V₂Cu (Immm), (015) facet
functional: r2SCAN meta-GGA
surface energy: 2.3 J/m2